Computed values

We ran r²SCAN molecular dynamics on the recoil ejection of SiCl from the surface of H-terminated Si(100)-(2×1) (initially one H per dimer atom) with 0.8 H atoms per nm² replaced by Cl (SiCl group with 3 Si–Si bonds to the solid and its Si at 1.94 Å below the outermost atom, launched as a whole with 9.692 eV along the outward normal, 1.18 nm² surface cell, T = 0 K, single trajectory) and found that its rise of the SiCl (at 116.77 fs) is 3.53 Å and its rise of the SiCl (at 149.77 fs) is 4.02 Å.